Computed values

Within r2SCAN, lithium metaplumbate (C2/c) is found to have a calculated smallest direct gap of 1.683 eV.